Computed values

Within DD-r2SCAN, a nitrogen interstitial defect in silicon-I (net spin 1 μB at charge 0 and 0 μB at charge -1, in a metastable form at charge -1) (remark: such values missed their lab check) is found to have a relaxation energy in charge state 0, from the equilibrium geometry of charge state -1 of 0.22 eV, a dimensionless Huang–Rhys coupling constant S for the defect relaxing in charge state 0 from its charge -1 geometry of 11, an effective phonon energy at charge 0, 0/-1 configuration coordinate of 19 meV, a relaxation energy in charge state -1, from the equilibrium geometry of charge state 0 of 0.13 eV, a dimensionless Huang–Rhys coupling constant S for the defect relaxing in charge state -1 from its charge 0 geometry of 8.4 and an effective phonon energy at charge -1, 0/-1 configuration coordinate of 16 meV.
Within HSE06, a copper substitutional on hafnium in HZO (#7) (net spin 3 μB at charge 0 and 2 μB at charge -1) (remark: the same atoms are lower as another defect; the spin is unsure; such values missed their lab check) is found to have a relaxation energy in charge state 0, from the equilibrium geometry of charge state -1 of 1.11 eV, a dimensionless Huang–Rhys coupling constant S for the defect relaxing in charge state 0 from its charge -1 geometry of 35, an effective phonon energy at charge 0, 0/-1 configuration coordinate of 27 meV, a relaxation energy in charge state -1, from the equilibrium geometry of charge state 0 of 1.17 eV, a dimensionless Huang–Rhys coupling constant S for the defect relaxing in charge state -1 from its charge 0 geometry of 34 and an effective phonon energy at charge -1, 0/-1 configuration coordinate of 29 meV.